Calculated properties

lutetium tantalum oxide LuTaO<sub>4</sub> (P2/c), (001) surface, film thickness 5.2 Å by PBE -> mean distance to the nearest neighbour 1.920 Å, distance between the film's outermost nuclei 4.443 Å, shortest distance between two atoms 1.830 Å